Task: estimate the rev-vdW-DF2 result for the reaction Rh(acac)(cod)* → Rh(acac)* + cod* on Rh(211) precovered with 7.3 CO per nm² (1.78 nm² cell, acac: acetylacetonate, cod: 1,5-cyclooctadiene) (remark: this method missed its lab check on clean surfaces' barriers; DFT didn't follow the whole path).
Answer: energy barrier for the surface reaction from the adsorbed initial state 2.80 eV and energy of the activated complex relative to the reactant in the gas phase 0.77 eV

Task: estimate the RPBE//rev-vdW-DF2 result for the reaction AlH(iPr-amd)* → AlH* + iPr-amd* on Al-terminated Ni2Al3(10-11) (iPr-amd: N,N'-diisopropylacetamidinate).
Answer: energy barrier for the surface reaction from the adsorbed initial state 1.13 eV

Task: estimate the optB88-vdW//rev-vdW-DF2 result for HCl* → Cl* + H* on Si-terminated NiSi2(111) with 9.5 Cl/nm² preadsorbed (1.15 nm² cell) (remark: the same calculation in rev-vdW-DF2 missed its lab check on clean surfaces' barriers; the surface itself rearranges; the layer rearranges into a higher form than its reference, and a lower one may exist).
Answer: energy barrier for the surface reaction from the adsorbed initial state 1.29 eV, activation barrier for the back reaction starting from separately adsorbed products 1.48 eV, energy of the activated complex relative to the reactant in the gas phase 1.06 eV and ΔΔE_TS (covered − clean, each vs. gas phase) 1.03 eV

Task: estimate the r2SCAN+rVV10//rev-vdW-DF2 result for the elementary step C2H5* → CH3CH* + H* on the Al/Cu-terminated θ-CuAl2(101) surface (remark: the same calculation in rev-vdW-DF2 missed its lab check).
Answer: energy barrier for the surface reaction from the adsorbed initial state 1.24 eV

Q: What does rev-vdW-DF2 give for the step CH3CH2OH* → CH3CHOH* + H* on TMM-precovered Ru(0001) (2.9 TMM/nm²) (1.02 nm² cell, tmm: trimethylenemethane) (remark: this method missed its lab check on clean surfaces' barriers)?
A: The energy barrier for the surface reaction from the adsorbed initial state is 1.31 eV, the activation barrier for the back reaction starting from separately adsorbed products is 0.84 eV and the energy of the activated complex relative to the reactant in the gas phase is 1.00 eV.

Task: estimate the rev-vdW-DF2 result for the elementary step *SiBrI2 → *SiI2 + *Br over Sc/Si-terminated ScSi(010) (lattice parameters ordered c < a < b) (remark: this method missed its lab check; the saddle is mainly another motion than the bond's breaking; a reactant or product has no intact minimum; further bonds break past the saddle).
Answer: energy barrier for the surface reaction from the adsorbed initial state 0.01 eV

Q: What does rev-vdW-DF2 give for PtF4* → PtF3* + F* on Pt(111) (remark: this method missed its lab check)?
A: The energy barrier for the surface reaction from the adsorbed initial state is 0.63 eV.

Task: estimate the optB88-vdW//rev-vdW-DF2 result for AlClF* → AlF* + Cl* on the Al-terminated D0₂₃ ZrAl3(110) surface (remark: the same calculation in rev-vdW-DF2 missed its lab check).
Answer: energy barrier for the surface reaction from the adsorbed initial state 0.40 eV

Q: What does r2SCAN+rVV10//rev-vdW-DF2 give for the reaction SiH2Cl2* → SiHCl2* + H* on Si-terminated CoSi2(111) precovered with 3.4 (EtCp) per nm² (1.49 nm² cell) (remark: the same calculation in rev-vdW-DF2 missed its lab check on clean surfaces' barriers; the layer has a lower arrangement that the search missed; the barrier may be too high, as the path starts above the reactants' lowest state; DFT didn't follow the whole path)?
A: The energy barrier for the surface reaction from the adsorbed initial state is 1.07 eV and the energy of the activated complex relative to the reactant in the gas phase is 0.66 eV.

Task: estimate the r2SCAN+rVV10//rev-vdW-DF2 result for the reaction Ir(CH2CHCHCH2)(Cp)* → Ir(cyclo[CCHCHCHCH])(CH2CHCHCH2)* + H* on Ir(211) (remark: the same calculation in rev-vdW-DF2 missed its lab check).
Answer: energy barrier for the surface reaction from the adsorbed initial state 0.30 eV and energy of the activated complex relative to the reactant in the gas phase -4.81 eV

Q: What does r2SCAN+rVV10//rev-vdW-DF2 give for the reaction Ni(CH2CHCH2)(Cp)* → Ni(Cp)* + CH2CHCH2* on Al/Ni-terminated NiAl(110) precovered with 22.4 Ni per nm² (0.94 nm² cell) (remark: the same calculation in rev-vdW-DF2 missed its lab check on clean surfaces' barriers; the surface itself rearranges; may include the slab's own magnetism; the program warned about an electronic state; an adsorbate's ring lies on the surface, and has nearly left its metal; an adsorbed state may be short-lived; the layer rearranges into a higher form than its reference, and a lower one may exist; only an estimate, as no saddle converged)?
A: The energy barrier for the surface reaction from the adsorbed initial state is 0.11 eV.

Task: estimate the rev-vdW-DF2 result for the NiSi(010) surface step SiHCl3(ad) → SiHCl2(ad) + Cl(ad) (Ni/Si-terminated, cell edges b < a < c) (remark: this method missed its lab check).
Answer: energy barrier for the surface reaction from the adsorbed initial state 0.27 eV and energy of the activated complex relative to the reactant in the gas phase -0.75 eV

Task: estimate the RPBE//rev-vdW-DF2 result for the surface reaction Pt(CH3)2(CO)2* → Pt(CH2)(CH3)(CO)2* + H* over PtSi(011), Si-terminated, axes b < a < c, with a preadsorbed I density of 5.7 per nm² (1.58 nm² cell) (remark: the surface itself rearranges; the reactant is unbound in this method, so this means little).
Answer: energy barrier for the surface reaction from the adsorbed initial state 3.66 eV

Q: What does r2SCAN+rVV10//rev-vdW-DF2 give for the reaction Ti(N(CH3)2)2Cl2* → Ti(N(CH3)2)Cl2* + N(CH3)2* on Al-terminated γ-TiAl(110) precovered with 3.7 N(CH3)2 per nm² (1.37 nm² cell) (remark: the same calculation in rev-vdW-DF2 missed its lab check on clean surfaces' barriers; the layer rearranges into a higher form than its reference, and a lower one may exist; the slab's lower magnetic state isn't used)?
A: The energy barrier for the surface reaction from the adsorbed initial state is 2.29 eV and the energy of the activated complex relative to the reactant in the gas phase is 1.65 eV.

Task: estimate the RPBE//rev-vdW-DF2 result for the reaction MoO2(acac)2* → MoO2(CH3C(O)CC(CH3)O)(acac)* + H* on Mo(110) precovered with 3.4 C2H5 per nm² (1.75 nm² cell, acac: acetylacetonate).
Answer: energy barrier for the surface reaction from the adsorbed initial state 0.76 eV, energy of the activated complex relative to the reactant in the gas phase -0.15 eV and ΔΔE_TS (covered − clean, each vs. gas phase) 1.89 eV

Task: estimate the optB88-vdW//rev-vdW-DF2 result for Mo(NH2)Cl5* → MoCl5* + NH2* on the Mo/N-terminated β-Mo2N(001) surface (remark: the same calculation in rev-vdW-DF2 missed its lab check; the path may rise further; only an estimate, as no saddle converged; further bonds break past the saddle).
Answer: energy barrier for the surface reaction from the adsorbed initial state 0.43 eV

Q: What does rev-vdW-DF2 give for Si2Cl6* dissociation to SiCl2SiCl3* + Cl* over Br-precovered (8.8 nm⁻²), Si-terminated C54-TiSi2(111) (1.36 nm² cell) (remark: this method missed its lab check on clean surfaces' barriers; the surface itself rearranges; the layer rearranges into a lower form than its reference; the layer has a lower arrangement that the search missed; the barrier may be too high, as the path starts above the reactants' lowest state; counts from the reactant's rearranged layer; the top may be too high, as its layer is in a higher form than the reactant's; the search may have missed a lower arrangement of the layer; may include a further rebuilding of the surface; the layer is metastable; the barrier may be too low, as DFT didn't follow the whole path)?
A: The energy barrier for the surface reaction from the adsorbed initial state is 2.99 eV.

Task: estimate the rev-vdW-DF2 result for the reaction Si2H6* → 2 SiH3* on Si-terminated tetragonal MoSi2(112) precovered with 3.6 (Cp) per nm² (1.65 nm² cell) (remark: this method missed its lab check on clean surfaces' barriers; the barrier may be too high, as the path starts above the reactants' lowest state; the layer rearranges into a higher form than its reference, and a lower one may exist; the search may have missed a lower arrangement of the layer).
Answer: energy barrier for the surface reaction from the adsorbed initial state 1.61 eV and energy of the activated complex relative to the reactant in the gas phase 1.29 eV

Task: estimate the RPBE//rev-vdW-DF2 result for W(CH3)Br4(a) → WBr4(a) + CH3(a) on the tungsten (110) surface (remark: the saddle has no imaginary mode on a rigid slab; further bonds break past the saddle).
Answer: energy barrier for the surface reaction from the adsorbed initial state 0.04 eV

Task: estimate the RPBE//rev-vdW-DF2 result for the conversion of Ti(cyclo[CCHCHCHCH])* to Ti* and cyclo[CCHCHCHCH]* on Ti5Si3(0001) with both Si and Ti in the terminating layer (remark: the program warned about an electronic state; the saddle has no imaginary mode on a rigid slab).
Answer: energy barrier for the surface reaction from the adsorbed initial state 0.95 eV

Q: What does optB88-vdW//rev-vdW-DF2 give for the reaction SiH3Cl* → SiH3* + Cl* on Si-terminated Mo3Si(110) precovered with 3.7 N(CH3)2 per nm² (1.35 nm² cell) (remark: the same calculation in rev-vdW-DF2 missed its lab check on clean surfaces' barriers; an adsorbed state may be short-lived; the layer rearranges into a higher form than its reference, and a lower one may exist; the search may have missed a lower arrangement of the layer)?
A: The energy barrier for the surface reaction from the adsorbed initial state is 0.47 eV.

Q: What does r2SCAN+rVV10//rev-vdW-DF2 give for the reaction Ta((CH3)3CN)(HN(CH3)2)(NH2)* → Ta((CH3)3CN)(NH2)* + HN(CH3)2* on N-terminated ε-TaN(10-11) (remark: the same calculation in rev-vdW-DF2 missed its lab check; the saddle is mainly another motion than the bond's breaking)?
A: The energy barrier for the surface reaction from the adsorbed initial state is 1.48 eV.

Q: What does RPBE//rev-vdW-DF2 give for Co(CO)3(NO)* → Co(CO)3* + NO* on CO-precovered (4.4 nm⁻²) Al/Co-terminated CoAl(110) (0.91 nm² cell) (remark: the saddle has no imaginary mode on a rigid slab)?
A: The energy barrier for the surface reaction from the adsorbed initial state is 0.43 eV and the energy of the activated complex relative to the reactant in the gas phase is -0.10 eV.

Q: What does RPBE//rev-vdW-DF2 give for CH2CCHCCH(ads) → CH2CCHCC(ads) + H(ads) on Al/Cu-terminated η2-CuAl(001) in the b < c < a axis setting?
A: The energy barrier for the surface reaction from the adsorbed initial state is 1.05 eV and the energy of the activated complex relative to the reactant in the gas phase is -0.84 eV.